Computed values

When a Li dopant on a Ga site neighboring a S dopant on an O site in β-gallia [C2/m, monoclinic] (charge -2, on the O site with 3 Ga at 1.84 to 1.94 Å and the Ga site with 4 O at 1.84 to 1.87 Å) is calculated with DFT (r2SCAN), the average partial charge from Bader analysis of 3 oxygen atoms 2.3 Å away from the defect center is -1.33 e, the average partial charge from Bader analysis of 2 gallium atoms 2.9 Å away from the defect center is 1.85 e, the average partial charge from Bader analysis of 2 gallium atoms 3.0 Å away from the defect center is 1.90 e, the average partial charge from Bader analysis of 2 oxygen atoms 3.1 Å away from the defect center is -1.30 e, the average partial charge from Bader analysis of 2 gallium atoms 3.7 Å away from the defect center is 1.90 e and the average partial charge from Bader analysis of 2 gallium atoms 3.8 Å away from the defect center is 1.98 e.
We ran HSE06 on r2SCAN geometries on the P63mc phase of ZnO incorporating 1.2×10²¹ V atoms per cm³ in place of 2.78% of its Zn atoms (periodic array of neutral dopants, at the undoped r2SCAN lattice, no spin-orbit coupling) (remark: not checked against measurements) and found that its EF − EC (undoped host with the same number of electrons in jellium) is 1.214 eV.
We ran ωB97M-V/SMD//B3LYP-D4 on the aqueous cleavage of the Si-H bond of SiH2(NH2)-H (a cluster model of hydrogen-rich nitride or polysilazane) by water (3 further explicit waters, in pure water, associative path) (remark: this method missed its lab check; probably overstates the barrier, as another protonated group would leave first) and found that its Gibbs free energy barrier at 25 °C (largest rise from the reactants or any preceding minimum) is 102.7 kJ mol⁻¹ and its log10 of the Eyring rate constant per bond (s⁻¹) in pure water at 25 °C is -5.2.
When Ir-doped Ru(10-11) (one substitutional dopant, site 2.3 Å below the surface) is calculated with RPBE on rescaled rev-vdW-DF2 geometries (remark: the same calculation in rev-vdW-DF2 missed its lab check on pure metals), the substitution energy E_sub (Ir on the Ru site, elemental solid reference states) is -0.10 eV and the seg. energy (ref. like site at depth 4.4 Å, negative favors this site) is 0.13 eV.
We ran PBEsol on HSE06 geometries on a Si antisite on the Hf site neighboring the O vacancy in tetragonal hafnium(IV) silicate (HfSiO4) [I41/amd, tetragonal] (charge +1, spin 1/2, about Cs symmetry, nucleus: O with 1 Si at 1.63 Å and 2 Hf at 2.09 to 2.31 Å, 3.27 Å from the atom with the most spin, mean of 2 alike) (remark: this charge is never the stable one) and found that its a_iso(¹⁷O) is -3.35 MHz, its anisotropic part b of the ¹⁷O hyperfine interaction (A∥ = a_iso + 2b) is -1.60 MHz and its Voronoi spin population of the atom is 0.020 electrons.
We ran HSE06 on r2SCAN+rVV10 geometries on O-deficient, Er-doped monoclinic HfO2 (P21/c), 6.25% of cation sites holding Er and 1.56% of O sites empty for charge neutrality (clamped to the polar phase's (111) plane at -2% biaxial strain, in its own lowest orientation, one quasi-random Hf30Er2O63 cell) (remark: not checked against measurements; the monoclinic phase is strongly distorted; 4f levels left out) and found that its offset of the highest occupied level from that of the polar Pca2_1 film, aligned at the anions is 0.00 eV and its ΔE_CBM vs polar Pca21 film (anion alignment) is 0.68 eV.
When an O atom (of a hydroxyl; neighbours Zn at 2.01 Å (which has 4 O), Zn at 2.13 Å (4 O), In at 2.28 Å (5 O); H at 1.031 Å; 1.03 Å from the defect) at interstitial H (charge -1; as a hydroxyl; nearest metals Zn at 2.3 Å, In at 2.5 Å, Zn at 2.5 Å, In at 2.7 Å and In at 3.0 Å) in amorphous In-Ga-Zn oxide (In:Ga:Zn = 3:1:1) is calculated with DFT (r2SCAN) (remark: not checked against measurements; a learned potential made the glass; metals trap two of the electrons, and in HSE06 such forms are almost never as stable as charge +1; without the cell's charged background, about 0.2 eV higher per unit of positive charge; with the core hole its sign may differ), the initial-state oxygen 1s core-electron binding energy minus its mean value in the film without defects is 0.33 eV and the initial-state O 1s core-level binding energy shift relative to the same atom in the defect-free structure is 0.01 eV.
When gaseous NbO(OH) (name: hydroxooxoniobium) is calculated with G0W0@ωB97X-D3(BJ)//ωB97X-D3(BJ) (remark: not checked against measurements), the binding energy of occupied level 7, counted from the highest, with levels of like energy grouped is 16.9 eV, the binding energy of occupied level 8, counted from the highest, with levels of like energy grouped is 26.7 eV and the binding energy of occupied level 9, counted from the highest, with levels of like energy grouped is 30.2 eV.